Simulation summary

Q: What does ωB97X-D3(BJ) give for the entrance-channel complex of the gas-phase NbHCl4 + BH3 → NbH2Cl3 + BH2Cl exchange reaction (spin multiplicity 1)?
A: The niobium–chlorine distance for the bond that the reaction cleaves is 2.29 angstrom, the Nb-Cl Mayer bond order (bond broken by the reaction) is 1.15, the boron–hydrogen distance for the bond that the reaction cleaves is 1.26 angstrom, the B-H Mayer bond order (bond broken by the reaction) is 0.64, the Nb–H separation for the bond created by the reaction is 2.01 angstrom and the Mayer bond order (MBO) of the Nb–H bond created during the reaction is 0.29.

Task: estimate the ωB97X-D3(BJ) result for the first-order saddle point on the gas-phase ligand-exchange pathway from NbHCl4 + SiH4 to NbH2Cl3 + SiH3Cl (on the singlet potential energy surface).
Answer: Nb-Cl distance (breaking bond) 2.52 angstrom, Mayer bond order (MBO) of the Nb–Cl bond being broken 0.60, Si-H distance (breaking bond) 1.76 angstrom, Mayer bond order (MBO) of the Si–H bond being broken 0.33, interatomic distance R(Nb-H) of the incipient bond 1.79 angstrom and Mayer bond order of the forming Nb-H bond 0.58